Computed values

Cu3Au-type Cu3Pt was studied in PBEsol, where its bulk resistivity at room temperature equals 3.4 μΩ·cm. As measured, it has a resistivity of 2.7 μΩ cm (298 K, ordered, phonon part only).
intermetallic Ta8ZrNb in No. 2 was studied in PBEsol, where its polycrystalline longitudinal sound velocity equals 4.110 km s⁻¹, its transverse acoustic velocity vT in polycrystalline form equals 1.837 km s⁻¹ and its elastic Debye temperature θD equals 235.4 K.
the niobium germanide NbGe2 in No. 70 was studied in rev-vdW-DF2, where its volume equals 16.6 Å3/atom.
Within r²SCAN, ordered Al0.4Sc0.6N in No. 12 is found to have a volume of 10.2 Å3/atom.